| compound | space group | system | theory | surface V_O formation energy [eV] |
|---|---|---|---|---|
| K2U2O7 | #14 | - | r2SCAN meta-GGA | 3.74 |
| LiTi4VO8 | #12 | element: O, face: (1 1 1) | r2SCAN+U | 5.79 |
| La5V2O12 | C2 | - | r2SCAN+U | 3.61 |
| KV3O7 | #12 | element: O, u: V 2 | r2SCAN+U with 2 eV on V | 2.09 |